| crystal | theory | remark | n-type SBH [eV] | p-type SBH [eV] |
|---|---|---|---|---|
| Mg on Ge(111) | r2SCAN with HSE06 band edges | - | 0.53 | 0.13 |
| PdSb in contact with 3C-SiC(001) | r2SCAN with HSE06 band edges | this method failed its lab check | 0.58 | 1.64 |